- (10-10)-oriented In3Pd2PtY3 surface in No. 189, t_film = 6.6 Å: r2SCAN mean nearest-neighbour (NN) spacing 2.802 angstrom, film thickness measured between the outermost atomic centers 4.900 angstrom, minimum atomic pair distance r_min 2.710 angstrom
- (101)-oriented IrRhTi4 surface in No. 123, t_film = 11.6 Å: r2SCAN mean nearest-neighbour (NN) spacing 2.598 angstrom, film thickness measured between the outermost atomic centers 10.61 angstrom, minimum atomic pair distance r_min 2.482 angstrom